Simulation summary

HSE06 gives AlCu3Nb2 (P63/mmc) a calculated band gap of 0.0 eV.
r²SCAN gives CoCuGe2Hf2 (P3m1) a cell parameter a of 4.084 Å, a lattice parameter c of 6.470 Å, a theoretical density of 11.10 g/cm^3, an average nearest-neighbor distance ⟨dNN⟩ of 2.494 Å and a shortest interatomic distance of 2.433 Å.
PBEsol gives the AgGaMg2S4 (100) surface (I-42m) (11.4 Å thin film) an ionisation energy of 6.3 eV.
PBEsol+D3(BJ) predicts that the KPZn (11-20) surface (P63/mmc) (6.1 Å thin film) has an electron affinity (EA) of 2.7 eV.
SevenNet-0 (machine-learned potential) predicts that CoFe8 (I4/mmm) has a volume of 11 Å3/atom.
r²SCAN predicts that TlMo2O2Cl7 (P-1) has a highest spin moment of any atom of 0.850 Bohr magnetons.
r²SCAN predicts that the Co2LaY (010) surface (Amm2) (10.0 Å thin film) has a WF of 3.1 eV.
N12 gives vanadium replacing cadmium in wurtzite CdTe (P63mc) (site fraction 1/18) (remark: doubtful: it includes the strain energy of another functional's geometry) an energy of substitution of 1.8 eV.
r²SCAN predicts that the CaIr2O6 (10-11) surface (P-31m) (13.2 Å thin film) (remark: doubtful) has an ionisation energy of 5.3 eV.
r2SCAN+rVV10 predicts that AgBa4Cu3Sb4Sr4 (P-43m) (remark: doubtful: the gap is so narrow that the bands may be inverted) has an electron band mass of 0.17 m₀.
r2SCAN+rVV10 gives an isolated sheet of ordered Hf0.25Zr0.5Ti0.25S2 (Pm) (2 layers thick) an ionisation energy of 6.6 eV.
r2SCAN+rVV10 predicts that Co substituting for Al (site 2 of 2) in Sc3In3Al2N8 (P3m1) (1 in 4) (remark: doubtful: the run may have ended in a false, metastable or unconverged electronic or spin state) has an energy of substitution of 4.5 eV.